Crystal & Case & Method & Remark & Result \\
\hline
amorphous Ga-Zn mixed oxide with a molar Ga-to-Zn ratio of 1:1 & O atom (of a hydroxyl; neighbours Ga at 1.88 Å (which has 4 O), Zn at 2.00 Å (5 O); H at 0.966 Å; 0.97 Å from the defect) at interstitial H (charge +1; as a hydroxyl; nearest metals Ga at 2.4 Å, Zn at 2.4 Å, Ga at 3.0 Å, Zn at 3.1 Å and Zn at 3.5 Å) & HSE06 on r²SCAN geometries & such values missed their lab check; a learned potential made the glass; the sign means little, as η is near 1 & quadrupole coupling C_Q of ¹⁷O -6.74 MHz; field-gradient asymmetry η 0.94 \\
amorphous In-Ga-Zn oxide (In:Ga:Zn = 2:3:1) & O atom (bonded to 2 In and 1 Ga; to 3 In and 1 Ga without the defect; 3.42 Å from the defect) at interstitial H (charge -1; as a hydroxyl; nearest metals Zn at 2.4 Å, Ga at 2.6 Å, In at 2.7 Å, In at 2.8 Å and Ga at 3.0 Å) & r²SCAN & such values missed their lab check; a learned potential made the glass; it may ionize in a larger cell; metals trap two of the electrons, and in HSE06 such forms are almost never as stable as charge +1 & quadrupole coupling C_Q of ¹⁷O 3.11 MHz; field-gradient asymmetry η 0.30 \\
B incorporated in place of trivalent C (bonded to three Si) near the interface between SiO₂ and basal-plane 4H-SiC & in the 4H-SiC, 1.0 Å away from interface 2 with SiO₂, C face (0001̄) & r²SCAN & one site in one model; not checked against measurements & passivation reaction energy (negative if exothermic) exchanging atoms with α-rhombohedral B and graphite (Fermi level at mid-gap of 4H-SiC) 1.09 eV \\
Ru(CO)₅(a) → Ru(CO)₄(a) + CO(a) on oxygen-precovered ruthenium (0001) at 5.0 O nm⁻² & supercell area of 1.59 nm² & harmonic transition-state theory on rev-vdW-DF2 & this method missed its lab check on clean surfaces' barriers; a ligand is bound by another atom than usual; an adsorbed state may be short-lived; may be too fast, as any rise to the separated fragments isn't counted & log10 of the forward rate constant in s⁻¹ (200 °C) 12.6; log10 of the forward rate constant in s⁻¹ (300 °C) 12.6; log10 of the forward rate constant in s⁻¹ (400 °C) 12.6 \\